compound, symmetry, system, functional, remark, result
amorphous form of InGaZnO₄, -, "O atom (bonded to 2 In and 2 Zn; 3.49 Å from the defect) at an O vacancy holding two H (charge 0; as one H on metal and a hydroxyl; the missing O was bonded to 3 In; nearest metals In at 2.0 Å, In at 2.1 Å, In at 2.3 Å, Zn at 3.0 Å and Zn at 3.2 Å)", HSE06 on r²SCAN geometries, "such values missed their lab check; a learned potential made the glass; it may ionize in a larger cell; includes a lasting rearrangement of the glass; the sign means little, as η is near 1", oxygen-17 quadrupolar coupling C_Q 2.25 MHz
α-cristobalite SiO2(101) with 4.9 single silanols per nm², -, "C atom (in a molecule with no bond to the surface; bonded to 3 H and N; one of 8 alike) of intact adsorbed Sn(NMe2)4, coverage 0.61 per nm²", r²SCAN ΔSCF on r²SCAN+rVV10 geometries, "its lab check passed, but had no case like this", "C 1s core ionization energy (relative to the vacuum level of the surface with no adsorbate, calibrated using one experimental peak) 291.69 eV"
monoclinic HfO2, P21/c, "Ti on Hf's site, charge +1, spin 1/2, about C1 symmetry", PBEsol on HSE06 geometries, -, spin population summed over all Hf atoms -0.04 electrons; spin population summed over all O atoms 1.07 electrons; spin population summed over all Ti atoms -0.03 electrons
"SiMe2Cl2 adsorbed on Ru(0001), with a quarter layer of O in hcp hollows (2×2)", -, "coverage 0.99 per nm², intact", vdW-DF2, "at best metastable, as a reacted form is lower in r2SCAN+rVV10", shortest Cl(adsorbate)-Ru(surface) bond length 2.84 Å
SiH2OCH(CH3)2 adsorbed on Si-terminated C54-TiSi2(111), -, -, rev-vdW-DF2, -, adsorbate net charge from Bader charge analysis -0.52 e; work function change upon adsorption at one adsorbate per 1.36 nm² -0.58 eV; highest unscaled harmonic adsorbate frequency ω_max 3024 cm-1
pristine Mo(110), -, "reaction MoOF4 → MoF4* + O* at a full inhibitor layer of aniline (bound by aniline → C6H6N* + ½ H2; 2.6 per nm²), cell footprint 1.54 nm²", r²SCAN+rVV10, an unconfirmed saddle, shorter reacting Mo-O distance at the transition state 2.07 Å; longer of the two reacting Mo-O distances at the TS 2.93 Å